When MgFeCrO4 (space group P4122) is calculated with r²SCAN+U and HSE06, the highest polar longitudinal optical phonon frequency is 706 cm-1.

We ran r²SCAN and r²SCAN+rVV10 on ordered CdSe0.2S0.8 (space group R3m, No. 160) and found that its highest polar longitudinal optical phonon frequency is 299 cm-1.

When NbMnCa2O6 (space group P2_1/c, No. 14) is calculated with r²SCAN+U and HSE06, the highest polar longitudinal optical phonon frequency is 805 cm-1.

When CrBeEr3S7 (space group P6_3, No. 173) is calculated with r²SCAN and PBEsol+U, the highest polar longitudinal optical phonon frequency is 554 cm-1.